Computed values

Q: What does GGA-PBEsol give for monoclinic Al1 Ga1 In2 N4 in Pc, No. 7?
A: The ω_max(Γ) of the simulation cell is 690.3 1/cm and the ΔH_mix relative to GaAl3N4 (Pmn21) and GaIn3N4 (Pmn21) is 4.262 meV atom⁻¹.

Q: What does r²SCAN give for AlGa3O4 in C2?
A: The ω_max(Γ) of the simulation cell is 697.3 1/cm and the ΔH_mix relative to GaO (Immm) and AlO (Immm) is -29.56 meV atom⁻¹.

Q: What does MACE-MPA-0 (machine-learned potential) give for cubic Ce1 O8 Sn3 in Pm-3m, No. 221?
A: The ω_max(Γ) of the simulation cell is 628.8 1/cm.

Task: estimate the MACE-MPA-0 (machine-learned potential) result for orthorhombic Hf2 Sb1 in Fmmm, No. 69.
Answer: ω_max(Γ) of the simulation cell 170.8 1/cm